Simulation summary

Formula; Symmetry; Case; Method; Remark; Result
Sn(NMe2)4 adsorbed on hydroxylated monoclinic HfO2(-111), with 2.3 terminal OH, 2.3 bridging OH and 2.3 H2O per nm²; -; coverage 0.76 per nm², intact; HSE06-D3//r²SCAN+rVV10; "not checked against measurements; at best metastable, as a reacted form is lower in r2SCAN+rVV10; a bond of the surface opens"; adsorption energy, negative when adsorption is favourable -1.49 eV
a-In–Ga–Zn–O with cation ratio In:Ga:Zn = 1:1:4; -; O atom (of those within 4 Å) whose 1s level changes most at an O vacancy holding one H (charge +1); LAK on r²SCAN geometries; "such values missed their lab check; a learned potential made the glass; some sites include a lasting rearrangement of the glass"; size of the quadrupole coupling C_Q of ¹⁷O (mean over the 3 sites where it's bonded to 4 Zn) 1.62 MHz
amorphous InGaZnO4; -; O atom (bonded to 1 In and 2 Ga at 1.82 to 2.19 Å), defect-free, quenched sample 7; LAK on r²SCAN geometries; "such values missed their lab check; a learned potential made the glass"; ¹⁷O quadrupole coupling C_Q (eQV_zz/h) 4.63 MHz
reaction Ir(EtCp)(cod)* + O* → Ir(cod)* + cyclo[C(CH2CH3)(O)CHCHCHCH]* on Ir(111) precovered with 5.0 O per nm²; -; 1.61 nm² cell, cod: 1,5-cyclooctadiene; harmonic transition-state theory on rev-vdW-DF2; "this method missed its lab check on clean surfaces' barriers; only an estimate, as no saddle converged; may be too fast, as any rise to the separated fragments isn't counted; DFT didn't follow the whole path"; "log10 of the forward reaction rate per site in s⁻¹ at unit coverages and 200 °C -7.0; log10 of the forward reaction rate per site in s⁻¹ at unit coverages and 300 °C -3.5; log10 of the forward reaction rate per site in s⁻¹ at unit coverages and 400 °C -1.1"
isolated Li atom on defective free-standing ML 1H-WSe2 (one V_Se, upper Se sublayer); -; -; rev-vdW-DF2 on r²SCAN+rVV10 geometries; "not checked against measurements; the path crosses beside the opening"; "penetration barrier from above, relative to the landing site 3.73 eV; energy barrier for penetration through the sheet from below, measured from the landing site 3.26 eV"
monoclinic zirconia; -; O_i, charge +1, spin 1/2, about C1 symmetry, nucleus: O with 1 O at 1.36 Å and 3 Zr at 2.20 to 2.38 Å, 1.36 Å from the atom with the most spin; HSE06; this charge is never the stable one; "smallest-magnitude principal value of the ¹⁷O hyperfine tensor 11.4 MHz; oxygen-17 hyperfine interaction tensor eigenvalue with the middle absolute value 17.2 MHz; ¹⁷O A-tensor eigenvalue of largest magnitude -89.6 MHz; core correction A1c to the ¹⁷O Fermi-contact hyperfine coupling 26.1 MHz"
aqueous conversion of [Ca(HPO4)(H2O)7] (square antiprismatic, singlet, ligand bound by 1 phosphoryl O, protonated at phosphoryl O) to [Ca(HPO4)(H2O)6] (capped octahedral, singlet, ligand bound by 1 phosphoryl O, protonated at phosphoryl O); -; "balanced by liquid water; ligand, in any protonation state: phosphate"; ωB97M-V/SMD//B3LYP-D4 with 12 explicit outer waters and a learned potential's vibrations; "not checked against measurements; unsure by about 10 kJ/mol"; ΔG°(25 °C) 26.0 kJ/mol
low-cristobalite SiO2(101) surface with 4.9 F per 100 Å²; -; etch step (*O)3SiF + CF2(g) → (*O)2SiF-CF2-*O (CF2 inserting into the Si-O back bond), 1.63 nm² supercell; r²SCAN+rVV10; charges from the smooth valence density; "QTAIM charge of the reacting Si atom in the transition state 3.23 e; QTAIM charge of the reacting O atom in the transition state -1.41 e; QTAIM charge of the reacting C atom in the transition state 1.17 e"
amorphous Si3N4 with 4.3 NH2 and 4.3 NH per nm²; -; "reaction [C6H5S]* + MoCl5 → Cl* + [C6H5S]MoCl4 at a full inhibitor layer of benzenethiol (bound by PhSH + NH2* → C6H5S* + NH3; 3.4 per nm²), less one molecule per cell,, 1.16 nm² cell, gas at 10 Pa"; transition-state theory on optB88-vdW//r²SCAN+rVV10; "not checked against measurements; from a constrained structure, not a true saddle; its edge-sharing tetrahedra may be unusually reactive; one patch of a glass that a learned potential made; the slab has a lower form; with estimated vibrations"; base-10 logarithm of the unimolecular rate constant from the adsorbed state in s⁻¹ at 400 °C -3.2
adsorbed Si3H8 + adsorbed Cl → adsorbed SiH3SiH2SiH2 + adsorbed HCl on Si-terminated Mo3Si(110); -; -; optB88-vdW//rev-vdW-DF2; "not checked against measurements; an adsorbate has partly split"; surface reaction energy ΔE, each adsorbate in its own cell 0.88 eV
Sc-Al compound ScAl; Pm-3m, #221; Cl substituting for Al in an off-center position; PBEsol + defect scattering theory; not checked against measurements; dρ_0/dc (c → 0) 24.5 μΩ cm per at.%
Ge dangling bond, two Ge and one Si backbonds, near the SiO2/Si0.25Ge0.75(001) interface with relaxed Si0.25Ge0.75; -; 0.5 Å into the Si0.25Ge0.75 from interface 2, total charge 0, reaction: Ge-H → bare Ge + H in a nearby bond; HSE06 + transition-state theory with a kT/h prefactor; "one path at one site in one model; this method missed its lab check"; "lg(kf/s⁻¹), ZPE-corrected, at 125 °C -16.5; lg(kf/s⁻¹), ZPE-corrected, at 400 °C -4.3"
nitrogen vacancy near the Al2O3/Al0.25Ga0.75N(0001) interface; -; Ga-face (0001) Al0.25Ga0.75N/Al2O3 interface 1, 4.0 Å on the Al0.25Ga0.75N side, bonded to 2 Al + 2 Ga; r2SCAN; "one site in one model; the same calculation in HSE06 missed its lab check"; "E(+3/+1) − EV, with EV of Al0.25Ga0.75N 0.04 eV; E(+1/0) − EV, with EV of Al0.25Ga0.75N 2.65 eV"
gaseous MgHCl⁺; -; doublet, cation of: chlorohydridomagnesium; ωB97X-D3(BJ); -; "ω_harm (mode 1 of 4, numbered by increasing wavenumber) 68 1/cm; ω_harm (mode 2 of 4, numbered by increasing wavenumber) 73 1/cm; ω_harm (mode 3 of 4, numbered by increasing wavenumber) 554 1/cm; ω_harm (mode 4 of 4, numbered by increasing wavenumber) 774 1/cm"
H2S adsorbed on AlN(10-10), with one F on each top Al and one H on each top N; -; molecular adsorption, coverage 1.08 nm⁻²; r²SCAN+rVV10; -; "total Bader charge summed over the adsorbate atoms, net of nuclear charge 0.05 e; adsorption-induced vacuum level shift -0.21 eV"
Si-Si scission by H2O(l) (Si model cluster: SiH2(SiH3)-SiH3); -; extra explicit H2O: 3, medium: pure water, mechanism: direct with no adduct; ωB97M-V/SMD//B3LYP-D4; this method missed its lab check; "electronic energy ΔE of the prereaction complex referenced to the free reactants -18.6 kJ/mol; electronic energy of the transition state relative to the separated reactants (Si-O forms, Si-Si breaks and 4 H transfers) 96.7 kJ/mol; electronic energy change from the isolated reactants to the product complex -79.6 kJ/mol"